{"formula": "NMe3 adsorbed on α-cristobalite SiO2(101) with 2.4 OSiMe3 and 2.4 OH per nm²", "case": "non-dissociative adsorption, θ = 0.61 nm⁻²", "xc": "ωB97M-V//r2SCAN+rVV10", "remark": "not checked against measurements; distant slab atoms move, so it may depend on the cell's size; one of several forms of this termination", "adsorption energy (negative if bound) [eV]": -0.68}
{"formula": "adsorbed HBr on β-Si₃N₄(0001) terminated with 6.0 F plus 6.0 NH per nm²", "case": "non-dissociative adsorption, θ = 0.67 nm⁻²", "xc": "r2SCAN+rVV10", "remark": "not checked against measurements", "adsorption energy (negative if bound) [eV]": -0.26}
{"formula": "HfCl₄ precursor or reactant on a fluorinated monoclinic HfO₂(1̄11) surface with 18.3 fluorine atoms per nm²", "case": "non-dissociative adsorption, θ = 0.76 nm⁻²", "xc": "HSE06-D3//r2SCAN+rVV10", "remark": "not checked against measurements; partly dissociated, with a bond stretched by over 18%; the surface is metastable, as it has a lower form; a bond of the surface opens", "adsorption energy (negative if bound) [eV]": -1.10}
{"formula": "Ru(chd)(CO)3 adsorbed on Ru(0001) precovered with 7.5 NH per nm²", "case": "1.59 nm² cell, chd: 1,3-cyclohexadiene", "xc": "optB88-vdW//rev-vdW-DF2", "remark": "the same calculation in rev-vdW-DF2 missed its lab check on clean surfaces", "adsorption energy (negative if bound) [eV]": -2.68, "change in adsorption energy from the clean surface (positive if weaker) [eV]": 0.76}
{"formula": "Hf(NEt2)4 adsorbed on TiN(111), with a full layer of O in the places of the next N, and H on one O in three", "case": "non-dissociative adsorption, θ = 0.62 nm⁻²", "xc": "vdW-DF2", "remark": "not checked against measurements; an idealized termination; at best metastable, as a reacted form is lower in r2SCAN+rVV10", "adsorption energy (negative if bound) [eV]": -1.10}
{"formula": "Al(N(CH₃)₂)Cl₂ adsorbed on Al-terminated Al₃Ta(110)", "xc": "r2SCAN+rVV10//rev-vdW-DF2", "remark": "the same calculation in rev-vdW-DF2 missed its lab check", "adsorption energy (negative if bound) [eV]": -2.91, "formation energy (against Al(s), CH4(g), NH3(g), HCl(g) and H2(g)) [eV]": -3.28}
{"formula": "SiMe3(NH2) adsorbed on hydroxylated α-Al2O3(0001), with 15.3 bridging OH per nm²", "case": "coverage 0.73 per nm², intact", "xc": "r2SCAN+rVV10", "remark": "not checked against measurements", "adsorption energy (negative if bound) [eV]": -0.70}
{"formula": "Al(CH3CH(CH2)CH3)2Cl adsorbed on Al/Ni-terminated NiAl(110)", "xc": "RPBE//rev-vdW-DF2", "remark": "the same calculation in rev-vdW-DF2 missed its lab check", "adsorption energy (negative if bound) [eV]": 0.09, "formation energy (against Al(s), CH4(g), HCl(g) and H2(g)) [eV]": 5.34}